Calculated properties

formula; space group; system; functional; remark; result
BeCdSSe; P-4m2; -; PET-MAD-S 1.6 (machine-learned potential); -; "G_VRH 30.58 GPa; VRH-averaged elastic modulus E 79.83 GPa; C11 113.7 GPa; C12 28.61 GPa; C13 56.03 GPa; C33 110.4 GPa"
ordered InP0.2Sb0.8; I-4; -; DFT (r2SCAN); -; volume 33.1 A^3/atom
tetra-auricupride (CuAu); -; uniaxial [110] strain of +1%; TPSS; -; "DOS near EF (about ±0.2 eV) 0.302 states/eV per atom; avg. Fermi velocity vF 9.556 10⁵ m/s; ΔE vs. the undeformed cell 0.288 meV atom⁻¹; σ (uniaxial, tension positive) 0.808 GPa"
Nb3N; P-6m2; with the lattice vectors of Re3N; hybrid DFT (HSE06); -; calculated bandgap energy 0.00 eV
MoNbSi; Fmmm; -; PET-OMAD-S (machine-learned potential); -; bulk elastic modulus 196 GPa
ZnMgNaBO3Br2; R3; -; SevenNet-l3i5 (machine-learned potential); -; volume 22.0 A^3/atom
YNaK2I6; R3; -; evGW0@PBEsol; -; calculated lowest direct band-gap energy E_dir 6.030 eV
ordered RhCd0.5Hg1.5; Cmmm; uniaxial [010] strain of +3%; SOGGA11; -; "DOS near EF (about ±0.2 eV) 0.427 states/eV per atom; ΔE vs. the undeformed cell 2.953 meV atom⁻¹; σ (uniaxial, tension positive) 2.062 GPa"
Mo4W2TaTi; P4/mmm; -; HISS; -; calculated bandgap energy 0.00 eV
ZrS2; P63mc; uniaxial [0001] strain of +3.6%; rev-vdW-DF2; -; volume 23.6 A^3/atom
NdCsS2; P63/mmc; -; WC; -; magnetic moment per atom 0.75 μ_B/atom
ZrAgGa2; P4/mmm; -; DFT (PBEsol); -; bulk elastic modulus 118 GPa
Cu2MgBaP2; P-3m1; -; WC; -; DOS near EF (about ±0.2 eV) 0.118 states/eV per atom
LaZnIn2; P4/mmm; -; hybrid DFT (HSE06); doubtful: it includes the strain energy of another functional's geometry; heat of formation -0.46 eV per atom
ordered Mg0.5Zn0.5Se; Pmc21; -; DFT (PBEsol); without LO-TO splitting; highest-frequency Γ mode without LO–TO splitting 290 1/cm
PdTlRbF3Br; Pm; -; DFT (PBEsol); -; heat of formation -1.62 eV per atom